DFT results

formula	symmetry	theory	result
Zn₂CdS₃	P3m1	PET-OMAD-S (machine-learned potential)	isotropic shear modulus μ (Hill approximation) 26.55 GPa; Young's modulus (Voigt–Reuss–Hill average) 70.57 GPa; elastic stiffness c11 107.8 GPa; elastic stiffness c12 48.23 GPa; elastic stiffness c13 44.52 GPa; elastic stiffness c33 129.8 GPa
Ni₆PtFe	P4/mmm	DFT-LDA	net magnetic moment μ 0.83 μB/atom